Computed values

alpha-cristobalite SiO2 (101) surface, single silanol coverage 4.9 /nm², reaction O-InMe2* + H2O → O-InMe(OH)* + CH4 (co-reactant's ligand exchange; following O-H* + InMe3 → O-InMe2* + CH4; the grafted In is bonded to one O and one OH of the surface), 1.63 nm² cell | HSE06-D3(BJ)//r²SCAN+rVV10 (remark: r2SCAN+rVV10 missed its lab check on barriers) | energy barrier measured from the adsorbed state: 1.27 eV | TS energy vs. separated reactants: 0.49 eV | ΔE‡_rev (adsorbed products): 1.56 eV
interstitial Cl in amorphous In-Ga oxide (In:Ga = 1:2), at a site where it rests at charge -1 as a chloride ion, with Cl bonded to In at 2.53 Å, In at 2.53 Å, In at 2.71 Å, Fermi level at the conduction band minimum, against ½Cl2 | HSE06 (relaxed in HSE06) (remark: a learned potential made the glass; not checked against measurements; one site in one model; includes a lasting rearrangement of the glass) | defect formation energy E^f[X^q] for q = -1: -0.45 eV
clean (111) facet of Rh, H2 adsorbed, 0.99 nm² cell | transition-state theory on rev-vdW-DF2//r²SCAN+rVV10 (remark: this method missed its lab check on desorption; its electronic state is in doubt; r2SCAN+rVV10's magnetism here may be an artefact; the adsorbed molecule has a nearly broken bond) | Arrhenius activation energy of molecular desorption at 250 °C: 0.41 eV | log10 k_des (k_des in s⁻¹) for desorption of the intact molecule at 150 °C: 9.2 | log10 k_des (k_des in s⁻¹) for desorption of the intact molecule at 250 °C: 10.2 | log10 k_des (k_des in s⁻¹) for desorption of the intact molecule at 350 °C: 10.8 | log10 k_des (k_des in s⁻¹) for desorption of the intact molecule at 450 °C: 11.2
a-Si3N4 slab terminated by NH2 (4.3 nm⁻²) and NH (4.3 nm⁻²), (cyclopentadienyl)trimethoxohafnium adsorbed, 1.16 nm² cell | optB88-vdW//r²SCAN+rVV10 (remark: not checked against measurements; one patch of a glass that a learned potential made; the slab has a lower form) | adsorption energy for molecular (undissociated) adsorption, negative if favorable: -1.31 eV
gaseous Bi(OH), name: hydroxobismuth | ωB97X-D3(BJ) | E_ZPE: 0.325 eV
AlN (amorphous), reaction Al-N + HBr → Al-Br + H-N of one molecule with one Al-N bond, at one 2.06 Å bond picked as typical, with the attacked Al bonded to 4 N, and the leaving N to 5 Al at angles of 90°, 96°, 110° and 154° to the bond | PBE0-D3(BJ) on r²SCAN+rVV10 geometries (remark: a learned potential made the glass; the molecule falls apart with no barrier; the attacked bond doesn't fully break) | theoretical Γ-point band gap of the product supercell: 3.90 eV
TaC [Fm-3m], randomly placed Si atoms on Ta sites, 2.9 per 100 lattice sites, or 6% of the Ta sites | DFT-PBEsol | electronic density of states at the Fermi energy, N(EF): 0.27 states/(eV atom)
zinc-blende boron nitride, Na interstitial defect (Na_i), charge +1, no free-carrier scattering, 1e20 defects/cm³, 300 K, relaxation-time approximation | HSE06 (partly with r²SCAN force constants) + T-matrix and Boltzmann transport (remark: the same calculation in r2SCAN missed its lab check on dopants that give free carriers; the defect's scattering is probably a little low) | cut-off frequency below which phonon modes account for 50% of the lattice heat conduction: 5.2 THz | phonon mean free path at 50% cumulative thermal conductivity: 890 nm
SiH2N(C(CH3)(NCH3))(CH3) adsorbed on Ni(111) | optB88-vdW//rev-vdW-DF2 (remark: the same calculation in rev-vdW-DF2 missed its lab check) | formation energy relative to CH4(g), NH3(g), SiH4(g) and H2(g): 1.70 eV
periclase (magnesia), F interstitial defect (F_i) | DFT (r2SCAN) (remark: the guest may have taken a host atom's site) | Bader charge on F for defect charge state q = +1: -0.96 e
gas-phase DEA reaction GeH2FCl + e⁻ → GeH2F + Cl⁻ | r²SCAN-D4//ωB97X-D3(BJ) (remark: not checked against measurements) | thermochemical onset at 0 K: 0.58 eV
*NiI2 → *NiI + *I on the Al/Ni-terminated NiAl(110) facet | RPBE//rev-vdW-DF2 (remark: this method puts whole depositions too far uphill) | reaction energy E_rxn, non-interacting separate adsorbates: 0.28 eV
the reaction HF* → F* + H* on Al/Ir-terminated IrAl(110) | harmonic transition-state theory on r²SCAN+rVV10//rev-vdW-DF2 (remark: the same calculation in rev-vdW-DF2 missed its lab check on barriers) | lg(k_fwd/s⁻¹) at 200 °C: 12.6 | lg(k_fwd/s⁻¹) at 300 °C: 12.5 | lg(k_fwd/s⁻¹) at 400 °C: 12.5 | log10 of the backward rate constant in site⁻¹ s⁻¹ at 300 °C and unit coverages: 3.0 | log10 of the reactive sticking coefficient at 300 °C: -0.1
single Cr atom on suspended single-layer 1H-WSe2 with one V_Se in the top face, at the transition state for passing through | r²SCAN+rVV10 | vertical displacement from the sheet midplane, upward positive: -0.93 angstrom | Bader partial charge of chromium: 0.84 e | Cr magnetic moment (Hirshfeld): 2.02 μ_B | M_tot: 2 μ_B | minimum Cr–Se distance: 2.31 angstrom | minimum Cr–W distance: 2.36 angstrom
reaction SiH* → H* + Si* on Si-terminated C49-TiSi2(021) (axes a < c < b) | harmonic transition-state theory on rev-vdW-DF2 (remark: this method missed its lab check on barriers) | lg(k_fwd/s⁻¹) at 200 °C: 8.8 | lg(k_fwd/s⁻¹) at 300 °C: 9.5 | lg(k_fwd/s⁻¹) at 400 °C: 10.0 | log10 of the backward rate constant in site⁻¹ s⁻¹ at 300 °C and unit coverages: 9.2
Al0.25Ga0.75As coherently grown on (001)-oriented GaAs, Al atom (bonded to 4 As at 2.45 Å; 0.7 Å into the Al0.25Ga0.75As from the interface) in a stack | r²SCAN ΔSCF on HSE06 geometries (remark: atoms' shifts narrowly missed their lab check; one small model of the interface; the alloy is an ordered stand-in; the frozen core made Al's shifts 12% off in test molecules) | aluminum 2p binding energy minus its average over the interior of the Al0.25Ga0.75As: -0.01 eV
single Hf atom on free-standing monolayer 1H-MoS2 with one S of the top layer substituted by O | HSE06+rVV10 on r²SCAN+rVV10 geometries (remark: the same calculation in r2SCAN+rVV10 missed its lab check; a lower state that displaces an atom of the sheet isn't counted) | E_ads at the most favorable site, referenced to the isolated atom, positive for binding: 4.64 eV | energy at the most stable site relative to an adatom on the pristine sheet: -2.01 eV
the gas-phase dissociative ionization e⁻ + ZrCl4(OMe2) → ZrCl3(OMe2)⁺ + Cl + 2 e⁻ | B2GP-PLYP-D3(BJ)//ωB97X-D3(BJ) (remark: not checked against measurements) | thermochemical onset at 0 K: 10.64 eV
amorphous InGaZnO4, Ga atom (bonded to 5 O; 3.17 Å from the defect) at interstitial H (charge -1; as a hydroxyl; nearest metals In at 2.4 Å, Zn at 2.5 Å, Ga at 2.6 Å, Zn at 2.9 Å and In at 3.0 Å) | LAK on r²SCAN geometries (remark: such values missed their lab check; a learned potential made the glass; the structure isn't a minimum in HSE06; it may ionize in a larger cell; metals trap two of the electrons, and in HSE06 such forms are almost never as stable as charge +1) | ⁷¹Ga NMR quadrupolar coupling parameter C_Q: -14.5 MHz
organosilicate glass (SiCOH) with one methyl group to each Si (modelled as Si22C22O33H66), one HF molecule, at one cell's bottleneck, centred 1.32 Å from the nearest atom of the undisturbed glass, closest contact H to O 1.54 Å | r²SCAN+rVV10 (remark: the glass is a bond-switching model; a lower path may be missing) | hop length: 5.0 angstrom | maximum net displacement of a glass atom in the jump over the barrier: 1.6 angstrom | Em of that single hop from its higher-energy site (coarser settings): 0.23 eV | hopping barrier for that one jump from its deeper minimum, using coarser settings: 0.34 eV
intact Si–O bond close to the interface between amorphous SiO2 and the amorphous InGaZnO4 beneath it (model 2), 0.8 Å into the amorphous SiO2 from interface 2, total charge 0, reaction: Si-O + H2O → Si-OH + H-O | HISS (remark: one path at one site in one model; an end point may not be fully relaxed; not checked against measurements) | formation energy of the initial state from the neutral site and gas-phase H2O: -0.09 eV
layered hexagonal (held flat) ZnO with Be on 8.33% of the cation sites, stress-free, one quasi-random Zn44Be4O48 cell | r²SCAN+rVV10 | average QTAIM atomic charge of Zn: 1.31 e | average QTAIM atomic charge of Be: 1.77 e | average QTAIM atomic charge of O: -1.35 e
Mo((CH3)3CN)2 adsorbed on Mo(110) | rev-vdW-DF2 (remark: a ligand is bound by another atom than usual) | shortest bond from adsorbate Mo to surface Mo: 2.43 angstrom | d(N_ads–Mo_surf), shortest: 2.06 angstrom | longest C–C bond in the adsorbed species: 1.54 angstrom | maximum Mo-C bond length within the adsorbate: 2.62 angstrom | Mo–N bond length in the adsorbate: 2.15 angstrom | maximum C-N bond length within the adsorbate: 1.52 angstrom
amorphous Al2O3 with 7.2 OH per nm², reaction O-H* + MoO2Cl2 → O-MoO2Cl* + HCl at a full inhibitor layer of HCOOH (bound by HCOOH + OH* → CHO2* + H2O; 4.5 per nm²), 1.11 nm² cell | r²SCAN+rVV10 (remark: an unconfirmed saddle; one patch of a glass that a learned potential made; the slab has a lower form) | H–Cl distance of the forming or breaking bond in the activated complex: 1.39 angstrom | Mo–O distance of the forming or breaking bond in the activated complex: 2.01 angstrom | O–H distance of the forming or breaking bond in the activated complex: 1.51 angstrom | Mo–Cl distance of the forming or breaking bond in the activated complex: 2.77 angstrom